Simulation summary

Ge(1 1 1) surface, 6.6-Å-thick slab passivated with hydrogen | SevenNet-l3i5 (machine-learned potential) | γ (relative to bulk and molecular H2) 0.347 J m-2
monoclinic ordered Si0.5Ge0.5(1 0 0) surface (C2/m), 12.8-Å-thick slab passivated with hydrogen | AM05 (remark: doubtful: it includes the strain energy of another functional's geometry) | γ (relative to bulk and molecular H2) 0.155 J m-2
SnGe (P63mc), (10-10) surface, 3.7 Å film, hydrogen-capped | PET-OMat-S (machine-learned potential) | γ (relative to bulk and molecular H2) 0.281 J m-2
cubic ordered Si0.5Sn0.5(1 1 0) surface (F-43m), 10.7-Å-thick slab passivated with hydrogen | DFT-PBEsol (remark: doubtful: it includes the strain energy of another functional's geometry) | γ (relative to bulk and molecular H2) 0.301 J m-2
diamond cubic Si (Fd-3m), (110) surface, 15.5 Å film, hydrogen-capped | DFT-PBEsol (remark: doubtful: it includes the strain energy of another functional's geometry) | γ (relative to bulk and molecular H2) 0.186 J m-2
rhombohedral ordered Sn0.5Ge0.25Si0.25(11-20) surface (R3m), 8.5-Å-thick slab passivated with hydrogen | DFT (r2SCAN) (remark: doubtful: it includes the strain energy of another functional's geometry) | γ (relative to bulk and molecular H2) 0.118 J m-2
orthorhombic SnSi5(0 1 0) surface (Imm2), 11.9-Å-thick slab passivated with hydrogen | DFT-PBEsol | γ (relative to bulk and molecular H2) 0.186 J m-2
4H-SiC(10-10) surface, 10.7-Å-thick slab passivated with hydrogen | DFT-PBE | γ (relative to bulk and molecular H2) -0.066 J m-2
orthorhombic SnSi2(0 1 0) surface (Imm2), 12.3-Å-thick slab passivated with hydrogen | BLYP | γ (relative to bulk and molecular H2) 0.115 J m-2
trigonal ordered Ge0.75Sn0.25(11-20) surface (P3m1), 6.2-Å-thick slab passivated with hydrogen | PET-OMat-S (machine-learned potential) | γ (relative to bulk and molecular H2) 0.262 J m-2
hexagonal Sn(0001) surface (P6_3/mmc), 23.0-Å-thick slab passivated with hydrogen | MACE-MPA-0 (machine-learned potential) | γ (relative to bulk and molecular H2) 0.303 J m-2
GeSi3 (Pmc21), (010) surface, 6.7 Å film, hydrogen-capped | PET-OMAD-S (machine-learned potential) | γ (relative to bulk and molecular H2) 0.201 J m-2
orthorhombic SnGe5(0 1 0) surface (Imm2), 18.5-Å-thick slab passivated with hydrogen | WC (remark: doubtful: it includes the strain energy of another functional's geometry) | γ (relative to bulk and molecular H2) 0.274 J m-2
trigonal SnSi2Ge3(11-20) surface (P3m1), 8.2-Å-thick slab passivated with hydrogen | DFT (LDA) (remark: doubtful: it includes the strain energy of another functional's geometry) | γ (relative to bulk and molecular H2) 0.058 J m-2
C (Fd-3m), (111) surface, 6.2 Å film, hydrogen-capped | DFT-PBEsol | γ (relative to bulk and molecular H2) -0.919 J m-2
orthorhombic SnGeSi4(0 1 0) surface (Imm2), 6.1-Å-thick slab passivated with hydrogen | DFT (LDA) (remark: doubtful: it includes the strain energy of another functional's geometry) | γ (relative to bulk and molecular H2) 0.160 J m-2
monoclinic Ge2Si(0 0 1) surface (C2/c), 12.9-Å-thick slab passivated with hydrogen | DFT (r2SCAN) | γ (relative to bulk and molecular H2) 0.223 J m-2
SnSiGe2 (R3m), (11-20) surface, 8.2 Å film, hydrogen-capped | optB88-vdW (remark: doubtful: it includes the strain energy of another functional's geometry) | γ (relative to bulk and molecular H2) 0.327 J m-2
trigonal ordered Ge0.75Si0.25(11-20) surface (P3m1), 11.9-Å-thick slab passivated with hydrogen | PET-MAD-S 1.6 (machine-learned potential) | γ (relative to bulk and molecular H2) 0.381 J m-2